First-principles data

Q: What does PBE give for Mn2Co3Ni3 [P-4m2] (remark: doubtful: it includes the strain energy of another functional's geometry)?
A: The enthalpy of formation is 0.03 eV per atom.

Task: estimate the LDA result for Pb2ZnSe3 [P-3m1].
Answer: enthalpy of formation -0.44 eV per atom

Task: estimate the PBEsol result for MoSi2C3 [P3m1].
Answer: enthalpy of formation 0.11 eV per atom

Q: What does SevenNet-0 (machine-learned potential) give for InNa3O2 [Pmmm]?
A: The enthalpy of formation is -0.99 eV per atom.

Q: What does MACE-MPA-0 (machine-learned potential) give for InGa5N5Sb [P3m1]?
A: The enthalpy of formation is -0.23 eV per atom.

Q: What does r2SCAN give for GeSb2S4 [R3m] (remark: doubtful: it includes the strain energy of another functional's geometry)?
A: The enthalpy of formation is -0.19 eV per atom.

Q: What does r2SCAN give for Ge2SiC3 [Cm] (remark: doubtful: it includes the strain energy of another functional's geometry)?
A: The enthalpy of formation is 0.50 eV per atom.

Task: estimate the PBE result for Ga2AsP [P2_1/m].
Answer: enthalpy of formation -0.24 eV per atom

Q: What does PET-OMat-S (machine-learned potential) give for AgCuAl3 [P3m1]?
A: The enthalpy of formation is -0.06 eV per atom.

Q: What does PET-MAD-S 1.6 (machine-learned potential) give for PbBe4SSe4 [Imm2]?
A: The enthalpy of formation is -0.78 eV per atom.

Q: What does rev-vdW-DF2 give for Ca5Ga2As6 [Pbam] (remark: doubtful: it includes the strain energy of another functional's geometry)?
A: The enthalpy of formation is -0.98 eV per atom.

Task: estimate the LDA result for CdZnAl4O8 [F-43m] (remark: doubtful: it includes the strain energy of another functional's geometry).
Answer: enthalpy of formation -2.91 eV per atom

Q: What does r2SCAN give for Hf2ZrNbO8 [P-4m2] (remark: doubtful: it includes the strain energy of another functional's geometry)?
A: The enthalpy of formation is -3.49 eV per atom.

Task: estimate the PET-OMat-S+D3(BJ) (machine-learned potential) result for CdHgCl2Br2 [P2_1/m].
Answer: enthalpy of formation -0.99 eV per atom

Q: What does PET-OMAD-S (machine-learned potential) give for Pb2NCl [R-3m]?
A: The enthalpy of formation is -0.11 eV per atom.

Q: What does SCAN give for Ga2AlBN4 [Pm] (remark: doubtful: it includes the strain energy of another functional's geometry)?
A: The enthalpy of formation is -0.81 eV per atom.